Computed values

[AM05] V3Rh2Pt [P4/mmm]: N(E) within ~0.2 eV of EF = 1.018 states/eV per atom